According to DFT (r2SCAN), Al3C3Cr4Sc2 [C2/m, no. 12] (no spin) has a shear modulus G of 110 GPa and a modulus of elasticity in tension of 270 GPa.
According to DFT (r2SCAN), TaMoC [P31m] has a shear modulus G of 155 GPa and a modulus of elasticity in tension of 397 GPa.
At the DFT (r2SCAN) level, BaKLi2Te4 [I4mm, no. 107] shows a shear modulus G of 15 GPa and a modulus of elasticity in tension of 37 GPa.
According to DFT (r2SCAN), Rh2Te [Pnma] has a shear modulus G of 35 GPa and a modulus of elasticity in tension of 99 GPa.
At the DFT (r2SCAN) level, BeCo3W2 [Cmcm, no. 63] shows a shear modulus G of 108 GPa and a modulus of elasticity in tension of 282 GPa.
At the DFT (r2SCAN) level, B2Be2Co [Immm, no. 71] shows a shear modulus G of 97.2 GPa and a modulus of elasticity in tension of 252 GPa.
At the DFT-PBE level, CoAsS [Pmn21] shows a shear modulus G of 97 GPa and a modulus of elasticity in tension of 235 GPa.
At the DFT (r2SCAN) level, LiNbO2 [P63/mmc, no. 194] shows a shear modulus G of 111 GPa and a modulus of elasticity in tension of 273 GPa.
At the DFT (r2SCAN) level, KNbSe2 [P63/mmc, no. 194] (no spin) shows a shear modulus G of 41 GPa and a modulus of elasticity in tension of 101 GPa.
According to DFT (r2SCAN), NiSn [P63/mmc, no. 194] has a shear modulus G of 55 GPa and a modulus of elasticity in tension of 145 GPa.
According to r2SCAN+rVV10, Cs2HgGeTe4 [I-42m] has a shear modulus G of 9.3 GPa and a modulus of elasticity in tension of 24.1 GPa.
According to r2SCAN+rVV10, Cr3O16Se9Si11 [P-3m1, no. 164] has a shear modulus G of 18 GPa and a modulus of elasticity in tension of 49 GPa.
At the DFT (r2SCAN) level, CsTiNbO5 [C2/m] shows a shear modulus G of 38 GPa and a modulus of elasticity in tension of 97 GPa.
At the DFT (r2SCAN) level, KRh2Te2 [I4/mmm] shows a shear modulus G of 16 GPa and a modulus of elasticity in tension of 43 GPa.
At the r2SCAN+rVV10 level, EuMg2Sb2 [P-3m1] shows a shear modulus G of 30.8 GPa and a modulus of elasticity in tension of 75 GPa.
According to r2SCAN+rVV10, Ba4Mo9S22 [P1] has a shear modulus G of 20 GPa and a modulus of elasticity in tension of 53 GPa.
Experiment gives Fe2O3 (hematite, R-3c) a shear modulus of 91 GPa (298 K) and a Young's modulus of 275 GPa. According to r2SCAN+U, Rh2O3(II)-type Fe2O3 [Pbcn, no. 60] has a shear modulus G of 96 GPa and a modulus of elasticity in tension of 250 GPa.
At the DFT (r2SCAN) level, AgMgSc [P-62m, no. 189] shows a shear modulus G of 20 GPa and a modulus of elasticity in tension of 54 GPa.
At the DFT-PBE level, DyGaNi [Pnma, no. 62] shows a shear modulus G of 25.7 GPa and a modulus of elasticity in tension of 71 GPa.
According to DFT-PBE, Ni6Fe3Se4S4 [R3m] has a shear modulus G of 57 GPa and a modulus of elasticity in tension of 146 GPa.
According to r2SCAN+rVV10, Be4KN4Y [I4/mcm, no. 140] has a shear modulus G of 59 GPa and a modulus of elasticity in tension of 148 GPa.
At the DFT (r2SCAN) level, PaBeGa [P63/mmc] shows a shear modulus G of 84.4 GPa and a modulus of elasticity in tension of 204 GPa.
According to DFT (r2SCAN), YRh3In2 [P-3m1] has a shear modulus G of 45 GPa and a modulus of elasticity in tension of 122 GPa.
At the DFT (r2SCAN) level, CuSi2Zr [P4/nmm, no. 129] shows a shear modulus G of 92.7 GPa and a modulus of elasticity in tension of 227 GPa.
According to DFT (r2SCAN), CeN2Sc [R-3m, no. 166] has a shear modulus G of 104 GPa and a modulus of elasticity in tension of 258 GPa.
At the DFT (r2SCAN) level, Cr2NiBe2 [I4/mmm] shows a shear modulus G of 75 GPa and a modulus of elasticity in tension of 186 GPa.
According to DFT (r2SCAN), IrMgZn2 [Fm-3m, no. 225] has a shear modulus G of 37 GPa and a modulus of elasticity in tension of 102 GPa.
According to DFT (r2SCAN), Au4MgPt [P-6, no. 174] has a shear modulus G of 30 GPa and a modulus of elasticity in tension of 84 GPa.
At the DFT-PBE level, SmRu2SiC [Cmcm] shows a shear modulus G of 79 GPa and a modulus of elasticity in tension of 208 GPa.
According to DFT (r2SCAN), CdCs2F6Mn [Fm-3m, no. 225] has a shear modulus G of 31 GPa and a modulus of elasticity in tension of 81 GPa.
According to r2SCAN+rVV10, BiPtSb [Pca21, no. 29] has a shear modulus G of 51 GPa and a modulus of elasticity in tension of 133 GPa.
According to DFT (r2SCAN), B2Mn2Y [I4/mmm, no. 139] has a shear modulus G of 106.4 GPa and a modulus of elasticity in tension of 247 GPa.